Computed values

| Compound | System | Theory | Remark | Result |
|---|---|---|---|---|
| clean W(110) surface | MoF6 adsorbed, 1.13 nm² supercell | transition-state theory on optB88-vdW//r²SCAN+rVV10 | not checked against measurements | Arrhenius desorption activation energy of the intact molecule at 250 °C 2.67 eV; base-10 logarithm of the rate constant for desorption of the intact molecule in s⁻¹ at 150 °C -15.5; base-10 logarithm of the rate constant for desorption of the intact molecule in s⁻¹ at 250 °C -9.4; base-10 logarithm of the rate constant for desorption of the intact molecule in s⁻¹ at 350 °C -5.3; base-10 logarithm of the rate constant for desorption of the intact molecule in s⁻¹ at 450 °C -2.3 |
| clean Ru(0001) surface | tetrakis(ethylmethylamido)hafnium adsorbed on a full inhibitor layer of bis(dimethylamino)dimethylsilane (bound by SiMe2(NMe2)2 → SiC6H17N2* + ½ H2; 1.9 per nm²), less one molecule per cell,, 1.57 nm² supercell | transition-state theory on rev-vdW-DF2//r²SCAN+rVV10 | not checked against measurements; with estimated vibrations | Arrhenius desorption activation energy of the intact molecule at 250 °C 1.06 eV; base-10 logarithm of the rate constant for desorption of the intact molecule in s⁻¹ at 150 °C 7.7; base-10 logarithm of the rate constant for desorption of the intact molecule in s⁻¹ at 250 °C 10.2; base-10 logarithm of the rate constant for desorption of the intact molecule in s⁻¹ at 350 °C 11.8 |
| pristine NiAl(110) | surface Al atom (bonded to 6 Ni and 2 Al, and to N of the adsorbate; 0.2 Å above the adsorbate-free surface's top heavy atom) beside intact adsorbed N2H4, adsorbed at a surface density of 1.08 × 10¹⁴ per cm² | r²SCAN+rVV10 | - | shortest Al–Ni bond 2.52 Å; largest bond length d(Al–Ni) 2.66 Å; aluminum–aluminum bond length 2.88 Å; aluminum–nitrogen bond distance to the adsorbate 2.06 Å |
| gas-phase reaction CF3CHCHC(CF3)O → CF3CHCHCO + CF3 | - | rev-vdW-DF2//PBE0-D3(BJ) | not checked against measurements | reaction enthalpy ΔrH at T = 298 K 296.9 kJ/mol |